First-principles data

When the gas-phase ligand exchange Rh(Me-amd)(CO)2 + GeH4 → RhH(CO)2 + GeH3N(C(CH3)(NCH3))(CH3) (Me-amd: N,N'-dimethylacetamidinate) is calculated with ωB97X-D3(BJ), the reaction entropy change ΔS at 298 K and a pressure of 1 bar is 47.8 J/(mol K) and the reaction zero-point energy change ΔE_ZPE is -0.3 kJ mol⁻¹.
We ran ωB97X-D3(BJ) on the gas-phase abstraction Al(CH3CH(CH3)O)(CH3)2 + F → Al(CH3CH(CH2)O)(CH3)2 + HF and found that its reaction entropy change ΔS at 298 K and a pressure of 1 bar is 15.4 J/(mol K) and its reaction zero-point energy change ΔE_ZPE is -14.6 kJ mol⁻¹.
We ran ωB97X-D3(BJ) on the metathesis reaction MoF5 + Zn(C2H5)2 → Mo(C2H5)F4 + Zn(C2H5)F in the gas phase and found that its reaction entropy change ΔS at 298 K and a pressure of 1 bar is -8.4 J/(mol K).
When the formation of VCl3 and SiCl4 from VCl4 and SiCl3 via gas-phase abstraction is calculated with ωB97X-D3(BJ), the reaction entropy change ΔS at 298 K and a pressure of 1 bar is -8.3 J/(mol K) and the reaction zero-point energy change ΔE_ZPE is 0.6 kJ mol⁻¹.
When the protonolysis reaction TaCl3I2(g) + HI(g) → TaCl2I3(g) + HCl(g) is calculated with ωB97X-D3(BJ), the reaction entropy change ΔS at 298 K and a pressure of 1 bar is -12.8 J/(mol K) and the reaction zero-point energy change ΔE_ZPE is 1.9 kJ mol⁻¹.
When the gas-phase ligand exchange Sc(Me-amd)Cp2 + SiH2Cl2 → ScCp2Cl + SiH2ClN(C(CH3)(NCH3))(CH3) (Me-amd: N,N'-dimethylacetamidinate) is calculated with ωB97X-D3(BJ), the reaction entropy change ΔS at 298 K and a pressure of 1 bar is 11.8 J/(mol K) and the reaction zero-point energy change ΔE_ZPE is 4.5 kJ mol⁻¹.
When the gas-phase oxygen transfer Rh(EtCp) + N2O → RhO(EtCp) + N2 is calculated with ωB97X-D3(BJ), the reaction entropy change ΔS at 298 K and a pressure of 1 bar is -20.0 J/(mol K) and the reaction zero-point energy change ΔE_ZPE is -2.2 kJ mol⁻¹.
When the gas-phase protolysis SiH2Cl2 + CH3C(O)OH → SiHCl2OC(CH3)(O) + H2 is calculated with ωB97X-D3(BJ), the reaction entropy change ΔS at 298 K and a pressure of 1 bar is -44.0 J/(mol K) and the reaction zero-point energy change ΔE_ZPE is -19.9 kJ mol⁻¹.
When the protonolysis reaction MoO2(OH)Br(g) + H2O(g) → MoO2(OH)2(g) + HBr(g) is calculated with ωB97X-D3(BJ), the reaction entropy change ΔS at 298 K and a pressure of 1 bar is -10.0 J/(mol K) and the reaction zero-point energy change ΔE_ZPE is -8.0 kJ mol⁻¹.
We ran ωB97X-D3(BJ) on the protonolysis reaction GeH2(OH)2(g) + H2O(g) → GeH(OH)3(g) + H2(g) and found that its reaction entropy change ΔS at 298 K and a pressure of 1 bar is -16.8 J/(mol K) and its reaction zero-point energy change ΔE_ZPE is -14.9 kJ mol⁻¹.
We ran ωB97X-D3(BJ) on the formation of RuH(PF3)4 and CH4 from RuH2(PF3)4 and CH3 via gas-phase abstraction and found that its reaction entropy change ΔS at 298 K and a pressure of 1 bar is -4.6 J/(mol K) and its reaction zero-point energy change ΔE_ZPE is 17.4 kJ mol⁻¹.
We ran ωB97X-D3(BJ) on the insertion reaction RhCl(PF3)2 + SiCl2 → Rh(SiCl3)(PF3)2 in the gas phase (remark: the bond is only partly broken in the product) and found that its reaction entropy change ΔS at 298 K and a pressure of 1 bar is -177.3 J/(mol K) and its reaction zero-point energy change ΔE_ZPE is 4.5 kJ mol⁻¹.
When the gas-phase insertion HfF4 + SiF2 → Hf(SiF3)F3 is calculated with ωB97X-D3(BJ) (remark: a species has a lower isomer), the reaction entropy change ΔS at 298 K and a pressure of 1 bar is -151.0 J/(mol K) and the reaction zero-point energy change ΔE_ZPE is 7.8 kJ mol⁻¹.
When the metathesis reaction Ti(C2H5)F3 + Zn(C2H5)2 → Ti(C2H5)2F2 + Zn(C2H5)F in the gas phase is calculated with ωB97X-D3(BJ), the reaction entropy change ΔS at 298 K and a pressure of 1 bar is -3.4 J/(mol K) and the reaction zero-point energy change ΔE_ZPE is -2.2 kJ mol⁻¹.
When the insertion reaction ZrF4 + SiF2 → Zr(SiF3)F3 in the gas phase is calculated with ωB97X-D3(BJ) (remark: a species has a lower isomer), the reaction entropy change ΔS at 298 K and a pressure of 1 bar is -151.2 J/(mol K) and the reaction zero-point energy change ΔE_ZPE is 7.7 kJ mol⁻¹.
We ran ωB97X-D3(BJ) on the protonolysis reaction Mo(CH2CHCH2)4(g) + HI(g) → Mo(CH2CHCH2)3I(g) + CH3CHCH2(g) and found that its reaction entropy change ΔS at 298 K and a pressure of 1 bar is 75.8 J/(mol K) and its reaction zero-point energy change ΔE_ZPE is 2.9 kJ mol⁻¹.
When the metathesis reaction HfF4 + In(CH3)3 → Hf(CH3)F3 + In(CH3)2F in the gas phase is calculated with ωB97X-D3(BJ), the reaction entropy change ΔS at 298 K and a pressure of 1 bar is 9.5 J/(mol K) and the reaction zero-point energy change ΔE_ZPE is -0.6 kJ mol⁻¹.
When the gas-phase ligand exchange Rh(Me-amd)(CO)2 + Zn(C2H5)2 → Rh(C2H5)(CO)2 + Zn(Me-amd)(C2H5) (Me-amd: N,N'-dimethylacetamidinate) is calculated with ωB97X-D3(BJ), the reaction entropy change ΔS at 298 K and a pressure of 1 bar is 0.3 J/(mol K) and the reaction zero-point energy change ΔE_ZPE is -3.8 kJ mol⁻¹.
When the gas-phase reaction Ru(cyclo[CHCHCHCHN])(EtCp) + SiF(OSiH3)3 → Ru(cyclo[CHCHCHCHN])F + Si(OSiH3)3(cyclo[C(CH2CH3)CHCHCHCH]) (second reactant: a molecular model of a fluoride; surface modeled: silica) is calculated with ωB97X-D3(BJ), the reaction entropy change ΔS at 298 K and a pressure of 1 bar is 16.2 J/(mol K) and the reaction zero-point energy change ΔE_ZPE is -5.9 kJ mol⁻¹.
We ran ωB97X-D3(BJ) on the gas-phase ligand exchange Pt(CH3)2(cod) + AlI3 → Pt(CH3)(cod)I + Al(CH3)I2 (cod: 1,5-cyclooctadiene) and found that its reaction entropy change ΔS at 298 K and a pressure of 1 bar is 27.3 J/(mol K) and its reaction zero-point energy change ΔE_ZPE is -1.3 kJ mol⁻¹.
We ran ωB97X-D3(BJ) on the gas-phase ligand exchange Ir(acac)(cod) + SiH3N(CH3)2 → Ir(N(CH3)2)(cod) + SiH3OC(CH3)(CHC(CH3)(O)) (acac: acetylacetonate, cod: 1,5-cyclooctadiene) and found that its reaction entropy change ΔS at 298 K and a pressure of 1 bar is 17.4 J/(mol K) and its reaction zero-point energy change ΔE_ZPE is -3.1 kJ mol⁻¹.
We ran ωB97X-D3(BJ) on the gas-phase oxidative addition Pt(PF3)3 + CH4 → PtH(CH3)(PF3)3 (remark: the path may end in a higher isomer of the product) and found that its reaction entropy change ΔS at 298 K and a pressure of 1 bar is -142.2 J/(mol K) and its reaction zero-point energy change ΔE_ZPE is 2.0 kJ mol⁻¹.
We ran ωB97X-D3(BJ) on the gas-phase oxygen transfer Ir(hfac)(CO)2 + N2O → IrO(hfac)(CO)2 + N2 (hfac: hexafluoroacetylacetonate) and found that its reaction entropy change ΔS at 298 K and a pressure of 1 bar is 14.3 J/(mol K) and its reaction zero-point energy change ΔE_ZPE is -10.0 kJ mol⁻¹.
We ran ωB97X-D3(BJ) on the gas-phase ligand exchange Cu(iPr-amd) + SiCl4 → CuCl + SiCl3N(C(CH3)(NCH(CH3)2))(CH(CH3)2) (iPr-amd: N,N'-diisopropylacetamidinate) and found that its reaction entropy change ΔS at 298 K and a pressure of 1 bar is -19.2 J/(mol K) and its reaction zero-point energy change ΔE_ZPE is 6.5 kJ mol⁻¹.
When the protonolysis reaction In(OH)F2(g) + H2O(g) → In(OH)2F(g) + HF(g) is calculated with ωB97X-D3(BJ), the reaction entropy change ΔS at 298 K and a pressure of 1 bar is -14.2 J/(mol K) and the reaction zero-point energy change ΔE_ZPE is -1.3 kJ mol⁻¹.
When the metathesis reaction ScHCl2 + SiH4 → ScH2Cl + SiH3Cl in the gas phase is calculated with ωB97X-D3(BJ), the reaction entropy change ΔS at 298 K and a pressure of 1 bar is 11.4 J/(mol K) and the reaction zero-point energy change ΔE_ZPE is -4.0 kJ mol⁻¹.
We ran ωB97X-D3(BJ) on the metathesis reaction TaH3F2 + BH3 → TaH4F + BH2F in the gas phase and found that its reaction entropy change ΔS at 298 K and a pressure of 1 bar is 28.4 J/(mol K) and its reaction zero-point energy change ΔE_ZPE is -3.4 kJ mol⁻¹.
When the gas-phase protolysis Ru(acac)2(CO)2 + HI → Ru(acac)I(CO)2 + Hacac (Hacac: acetylacetone (enol), acac: acetylacetonate) is calculated with ωB97X-D3(BJ), the reaction entropy change ΔS at 298 K and a pressure of 1 bar is 49.6 J/(mol K) and the reaction zero-point energy change ΔE_ZPE is 11.6 kJ mol⁻¹.
We ran ωB97X-D3(BJ) on the metathesis reaction Ni(C2H5)Cl + Zn(C2H5)2 → Ni(C2H5)2 + Zn(C2H5)Cl in the gas phase and found that its reaction entropy change ΔS at 298 K and a pressure of 1 bar is -29.6 J/(mol K) and its reaction zero-point energy change ΔE_ZPE is 0.5 kJ mol⁻¹.
When the gas-phase protolysis Pt(CH3)3Cp + HBr → Pt(CH3)2CpBr + CH4 is calculated with ωB97X-D3(BJ), the reaction entropy change ΔS at 298 K and a pressure of 1 bar is -20.5 J/(mol K) and the reaction zero-point energy change ΔE_ZPE is 8.6 kJ mol⁻¹.
We ran ωB97X-D3(BJ) on the gas-phase ligand exchange Ta((CH3)3CN)(N(CH3)2)3 + Al(CH3)3 → Ta((CH3)3CN)(N(CH3)2)2(CH3) + Al(N(CH3)2)(CH3)2 and found that its reaction entropy change ΔS at 298 K and a pressure of 1 bar is 9.8 J/(mol K) and its reaction zero-point energy change ΔE_ZPE is 2.3 kJ mol⁻¹.
We ran ωB97X-D3(BJ) on the silyl-transfer reaction MoCl5 + Si2Cl6 → Mo(SiCl3)Cl4 + SiCl4 in the gas phase (remark: an atom bridges the metal and another atom in the product) and found that its reaction entropy change ΔS at 298 K and a pressure of 1 bar is -13.7 J/(mol K) and its reaction zero-point energy change ΔE_ZPE is 1.0 kJ mol⁻¹.